First-principles data

single oxygen vacancy near the interface between (100)-oriented orthorhombic Hf0.5Zr0.5O2 and the amorphous SiO2 beneath it, 0.3 Å into the orthorhombic Hf0.5Zr0.5O2 from interface 2, at a site bonded to 1 Hf + 1 Si + 1 Zr / TASK (remark: one site in one model; shallow levels aren't counted; the defect moves or rebonds away from this site; a charge that is stable in HSE06 wasn't tried in r2SCAN) / stable charge state with the Fermi level at the VBM of orthorhombic Hf0.5Zr0.5O2 2 e / stable charge state with the Fermi level at the CBM of orthorhombic Hf0.5Zr0.5O2 -2 e